HSE06 ΔSCF on r2SCAN+rVV10 geometries run on bare monoclinic HfO2(001), surface Hf atom (bonded to 5 O and H; 0.9 Å below the adsorbate-free surface's top heavy atom) beside reacted trisilylamine (split into H8NSi3 (on Hf and O) and H (on Hf)), coverage 0.95 per nm² (remark: its lab check passed, but had no case like this; the surface is metastable, as it has a lower form; other products may be lower; less sure for a transition metal in a compound) finished: Hf 4f7/2 relative binding energy (substrate line set to zero) = -0.27 eV